Crystal, System, Theory, Remark, Result
gaseous BCl2(OiPr), name: dichloro(isopropoxy)borane, binary-encounter-Bethe (BEB) theory on Hartree-Fock orbitals with an ωB97M-V threshold, not checked against measurements, total electron ionization cross section at 12 eV 0.0956 Å²; total electron ionization cross section at 15 eV 1.17 Å²; total electron ionization cross section at 20 eV 4.64 Å²; total electron ionization cross section at 30 eV 10.1 Å²; total electron ionization cross section at 50 eV 14.9 Å²; total electron ionization cross section at 70 eV 16.1 Å²
B-doped wurtzite AlN with B on 8.33% of cation sites, "(0001)-oriented film at -2% epitaxial strain, biaxial, one Al44B4N48 special quasirandom structure, uniform switching through the hexagonal layered (h-BN-type) phase", HSE06 on r²SCAN+rVV10 geometries, not checked against measurements, "transition-state energy for polarization switching, relative to the initial polar state 520.3 meV per formula unit"
[CrCl(OH)3(H2O)2]− in water, "oct., spin mult. 4", ωB97M-V/SMD//B3LYP-D4 with no outer waters, -, IAO charge on Cr 1.44 e; IAO charge q(Cl) of the ligand atom -0.74 e; IAO group charge averaged over the hydroxide ligands -0.64 e; mean q_IAO per H₂O ligand 0.11 e; intrinsic atomic orbital (IAO) charge of the most positive hydrogen 0.429 e; unpaired spin population on the Cr atom 2.90
"model SiOCH: methylated a-SiO2, 2.8 Si-CH3 nm⁻², 1.4 OH nm⁻²", "MoO2Cl2 adsorbed on a full inhibitor layer of acetic acid (bound by AcOH + OH* → C2H3O2* + H2O; 0.7 per nm²), A = 1.45 nm², P = 10 Pa", transition-state theory on optB88-vdW//r²SCAN+rVV10, not checked against measurements; one patch of a glass that a learned potential made; the slab may have a lower form; with estimated vibrations, "log10 θeq of the intact molecule at 400 °C, neglecting reactions -8.7"
interstitial O near the interface of amorphous SiO2 on amorphous InGaZnO4 (model 2), "1.1 Å into the amorphous InGaZnO4 from interface 2, bonded to 2 In + 1 Zn at charge +2, bonded to 2 In + 1 Zn at charge -2", HISS, one site in one model; the glass itself may hold the carrier; the defect moves or rebonds away from this site; the same calculation in HSE06 missed its lab check, (+2/+1) charge transition level above the VBM of amorphous InGaZnO4 0.90 eV
fragmentation of gaseous Pb(OH) into Pb⁻ and OH upon electron attachment, -, B2GP-PLYP-D3(BJ)//ωB97X-D3(BJ), not checked against measurements, thermochemical onset at 0 K 2.43 eV
the reaction Ru(C2H5)Cp(CO)2* → Ru(C2H5)Cp(CO)* + CO* on Ru(0001) precovered with 3.1 C2H5 per nm², 1.59 nm² cell, harmonic transition-state theory on RPBE//rev-vdW-DF2, "the barrier may be too high, as the path starts above the reactants' lowest state; may be too fast, as any rise to the separated fragments isn't counted; the reactant is unbound in this method, so this means little", "log10(k1/s⁻¹), forward step, T = 200 °C 8.6; log10(k1/s⁻¹), forward step, T = 300 °C 9.5; log10(k1/s⁻¹), forward step, T = 400 °C 10.1"
H3PO4-mediated Si–N bond cleavage in the Si(NHSiH3)(NH2)2-NH2 cluster model of SiN_x in water, "plus 3 explicit H2O, etchant conc. 1 M, proceeding associatively", PBE0-D3(BJ)/SMD//B3LYP-D4, this method missed its lab check; ωB97M-V's Si-N barriers are far below those from measured etch rates, activation free energy at 25 °C (largest rise from the reactants or any earlier minimum) 41.0 kJ mol⁻¹; log10 of the Eyring rate constant per bond (s⁻¹) at 25 °C and 1 M etchant 5.6
antipolar orthorhombic (Pbca) HfO2 with C on 12.5% of the cation sites, "stress-free, one quasi-random Hf28C4O64 cell", HSE06 on r²SCAN+rVV10 geometries, not checked against measurements, relative energy (monoclinic phase = 0) 102.0 meV per formula unit
"thermal ALD of Ir on Ir(111) from Ir(acac)3, then N2H4", "doses: 10 Pa for 2 s then 100 Pa for 10 s, with 5 s purges, acac: acetylacetonate", a mean-field microkinetic model on rev-vdW-DF2 (worse than guessing on published processes), "this model missed its lab check; the model has no sink for the precursor's carbon, so any that stays limits growth; no growth of Ir, with solid C favoured; that may be false, as this functional puts deposition too far uphill", net number of Ir atoms deposited per unit area per cycle at 100 °C 0.00 atoms/nm²; net number of Ir atoms deposited per unit area per cycle at 200 °C 0.067 atoms/nm²
clean W(110) surface, "reaction [C6H5N]H* + HfCp2Me2 → [C6H5N]Hf(C5H5)2Me* + CH4 (HfCp2Me2 = bis(cyclopentadienyl)dimethylhafnium) at a full inhibitor layer of aniline (bound by aniline → C6H6N* + ½ H2; 2.0 per nm²), simulation cell cross-section 1.48 nm²", r²SCAN+rVV10, -, Bader net atomic charge of the reacting N at the saddle point -1.31 e; Bader net atomic charge of the reacting H at the saddle point 0.34 e; Bader net atomic charge of the reacting Hf at the saddle point 2.20 e; Bader net atomic charge of the reacting C at the saddle point -0.38 e
bare (110) face of NiAl, "surface Ni atom (bonded to 6 Al and 3 Ni, and to N of the adsorbate; 0.1 Å below the adsorbate-free surface's top heavy atom; one of 2 alike) beside adsorbed atomic N, areal coverage of 1.08 per square nanometer", RPBE ΔSCF on r²SCAN+rVV10 geometries, "its lab check passed, but had no case like this; a bond of the surface opens", "Ni 2p3/2 binding energy (referenced to the Fermi level, calibrated to one measured line) 852.68 eV; Ni 2p3/2 binding energy shift relative to the substrate peak -0.20 eV"
gas-phase reaction CoCp(CO) + cyclo[NHSiH2NHSiH2] → CoH(cyclo[NSiH2NHSiH2])Cp(CO), second reactant: a molecular model of a silazane ring of two Si; surface modeled: silicon nitride, transition-state theory with Eckart tunneling on PW6B95-D3(BJ)//ωB97X-D3(BJ), "not checked against measurements; a structure keeps a stray imaginary mode; needs a change of spin, so may be far slower", "log10 k_HPL (singlet pathway, T = 100 °C, k in cm³/molecule/s) -28.0; log10 k_HPL (singlet pathway, T = 200 °C, k in cm³/molecule/s) -25.5; log10 k_HPL (singlet pathway, T = 300 °C, k in cm³/molecule/s) -23.8; log10 k_HPL (singlet pathway, T = 400 °C, k in cm³/molecule/s) -22.6"
Si substituting for Mo at the Σ5 (310)[001] symmetric tilt grain boundary in bcc Mo, "one Si atom per 0.31 nm² of boundary, pulled along its normal at 0 K with the lateral lattice held, 52-site bicrystal 5.2 Å across at its narrowest with boundaries 13 Å apart", GGA-PBEsol, not checked against measurements; too small to tell from the scatter between runs, ideal tensile strength change vs. pristine GB -4.3 %
"Sn-doped GaAs (F-43m, 3.4×10²⁰ cm⁻³, 1.56% of Ga sites substituted)", "non-SOC calculation, ordered array of neutral impurities, host at its undoped r2SCAN lattice constants", TASK on r²SCAN geometries, the same calculation in HSE06 missed its lab check, "optical bandgap increase with EF raised rigidly in the undoped host bands to give the same electron count 0.592 eV; electron effective mass from the plasma frequency (undoped host, rigid bands, same n) 0.189 m₀; bare plasma energy for the same number of electrons in the rigid bands of the undoped host 1.58 eV"
corundum (alumina), "N interstitial defect, q = 0, S = 1/2, approximately C1 symmetry", r²SCAN on HSE06 geometries, -, spin population summed over all Al atoms 0.04 electrons; spin population summed over all N atoms 0.47 electrons; spin population summed over all O atoms 0.49 electrons
gas-phase formation of TaH(CH3)3Cl and SiH3SiH2Cl from Ta(CH3)3Cl2 and Si2H6 via ligand exchange, -, PW6B95-D3(BJ)//ωB97X-D3(BJ), not checked against measurements, heat of reaction ΔH at 298 K 99.1 kJ mol⁻¹
the Σ3 (112)[1-10] symmetric tilt grain boundary in rock-salt TiC, -, r2SCAN meta-GGA, not checked against measurements, work of separation relative to the crystal's relaxed free surfaces 6.77 J/m²; Griffith work of fracture of the perfect crystal on the boundary planes 8.77 J/m²
cubic zinc selenide, "B-for-Zn substitution, charge state +1, free-carrier scattering neglected, defect concentration 1 × 10²⁰ cm⁻³", r²SCAN + T-matrix and Boltzmann transport, this method missed its lab check on dopants that give free carriers; the defect's scattering is probably a little low, mean phonon-defect scattering rate at 0.5 THz (force-constant perturbation only) 0.021 ns⁻¹; mean phonon-defect scattering rate at 1 THz (force-constant perturbation only) 0.55 ns⁻¹; mean phonon-defect scattering rate at 1.5 THz (force-constant perturbation only) 6.6 ns⁻¹; mean phonon-defect scattering rate at 2 THz (force-constant perturbation only) 29 ns⁻¹; mean phonon-defect scattering rate at 3 THz (force-constant perturbation only) 63 ns⁻¹
regular Si-Si bond near the interface of SiO2 on relaxed Si0.25Ge0.75(001), "0.7 Å into the Si0.25Ge0.75 from interface 2, total charge +1, reaction: Si-H-Si → Si-Si + H on a nearby anion", r²SCAN + harmonic transition-state theory, one path at one site in one model; the products have a lower arrangement; only H's modes are counted; no tunnelling; not checked against measurements, factor by which the reverse reaction is faster with hydrogen than with deuterium at 125 °C 4.6; factor by which the reverse reaction is faster with hydrogen than with deuterium at 400 °C 2.5
pristine (0001) facet of β-phase Si3N4, "C atom (bonded to 3 H and Al) of intact adsorbed AlMe2Cl, areal coverage of 0.67 per square nanometer", PBEsol ΔSCF on r²SCAN+rVV10 geometries, "its lab check passed, but had no case like this; the surface is metastable, as it has a lower form; at best metastable, as a reacted form is lower", carbon 1s ionisation energy referred to the adsorbate-free surface's vacuum level after calibration against a single measured line 290.19 eV
"bare cubic TaN(100), distorted", "surface Ta atom (bonded to 5 N, and to F of the adsorbate; 0.6 Å below the adsorbate-free surface's top heavy atom; one of 4 alike) beside intact adsorbed MoF6, coverage 0.65 per nm²", r²SCAN ΔSCF on r²SCAN+rVV10 geometries, "its lab check passed, but had no case like this; the thin slab distorts; the surface is metastable, as it has a lower form; the slab is probably too thin, so it may be 0.4 eV off; at best metastable, as a reacted form is lower", Ta 4f7/2 binding energy shift relative to the substrate peak 0.12 eV; initial-state term of ΔEB(Ta 4f7/2) relative to the substrate line -0.04 eV; ΔBE_final(Ta 4f7/2) vs. substrate peak 0.16 eV
InGaZnO4 (amorphous), "Ga atom (neighbours O at 1.88, 1.90, 1.96 and 2.00 Å; H at 1.68 Å; nearest metal In at 2.95 Å; 1.68 Å from the defect) at an O vacancy holding two H (charge +2; as one H on metal and a hydroxyl; the missing O was bonded to 2 In, 1 Ga and 1 Zn; nearest metals Ga at 2.0 Å, In at 2.2 Å, Zn at 2.5 Å, In at 2.5 Å and Zn at 3.2 Å)", HSE06 ΔSCF on r²SCAN geometries, "not checked against measurements; a learned potential made the glass; without the cell's charged background, about 0.2 eV higher per unit of positive charge", core-electron binding energy shift ΔCEBE of Ga 2p from the Ga mean in the defect-free film 0.10 eV
"HfO2:Y (Pca2₁, 12.5% cation-site substitution, 3.12% of O sites vacant for charge balance)", "(111) film, +2% epitaxial strain, one Hf28Y4O62 SQS supercell", HSE06 on r²SCAN+rVV10 geometries, not checked against measurements, calculated bandgap (counting any defect levels) 5.40 eV